Computed values

[r2SCAN+rVV10] Na2InCl5 (space group Cmcm): magnetization M = 0.0 μ_B/atom
[r²SCAN] Ta2Cr2C3 (space group C2/m): magnetization M = 0.0 μ_B/atom
[r²SCAN] orthorhombic vanadium(III) phosphate (space group Cmcm): magnetization M = 0.0 μ_B/atom
[r²SCAN] V2B (space group I4/mcm): magnetization M = 0.0 μ_B/atom
[r²SCAN] LaCu4Ga (space group Cmmm): magnetization M = 0.0 μ_B/atom
[r²SCAN] antifluorite silver telluride (space group Fm-3m): magnetization M = 0.0 μ_B/atom
[r²SCAN] Zr5CuBi3 (space group P63/mcm): magnetization M = 0.0 μ_B/atom
[r²SCAN] Pd5Se4 (space group P21/c): magnetization M = 0.0 μ_B/atom